Calculated properties

Q: What does DFT (LDA) give for gamma-TiAl (space group P4/mmm, tetragonal)?
A: The density of electronic states g(E) within roughly 0.2 eV on either side of the Fermi level is 0.924 states/eV per atom and the mean Fermi speed is 3.649 10⁵ m/s.

Task: estimate the LDA (VWN) result for the (111) L12 Fe3Pt surface (4.2 Å film).
Answer: density of electronic states g(E) within roughly 0.2 eV on either side of the Fermi level 1.357 states/eV per atom and maximum spin magnetic moment on a single atom 2.732 Bohr magnetons

Task: estimate the PBEsol+D3(BJ) result for the (001) surface of Cu2Sb (space group P4/nmm) (18.4 Å film) (remark: doubtful).
Answer: density of electronic states g(E) within roughly 0.2 eV on either side of the Fermi level 0.384 states/eV per atom

Task: estimate the PBE+D3(BJ) result for vulcanite (CuTe).
Answer: density of electronic states g(E) within roughly 0.2 eV on either side of the Fermi level 0.368 states/eV per atom and mean Fermi speed 6.756 10⁵ m/s

Q: What does DFT (r2SCAN) give for the (11-20) surface of TaMoCN (space group P-6m2) (5.8 Å film)?
A: The density of electronic states g(E) within roughly 0.2 eV on either side of the Fermi level is 0.461 states/eV per atom.

Task: estimate the DFT (LDA) result for the (001) PdAu2 surface (space group I4/mmm, tetragonal) (11.8 Å film).
Answer: density of electronic states g(E) within roughly 0.2 eV on either side of the Fermi level 0.401 states/eV per atom

Q: What does PBE+D3(BJ) give for Hf2TaS5Se (space group Cm, monoclinic)?
A: The density of electronic states g(E) within roughly 0.2 eV on either side of the Fermi level is 0.293 states/eV per atom.

Task: estimate the DFT-PBE result for the (0001) Au2InGa2 surface (space group P63/mmc, hexagonal) (19.7 Å film) (remark: doubtful).
Answer: density of electronic states g(E) within roughly 0.2 eV on either side of the Fermi level 0.414 states/eV per atom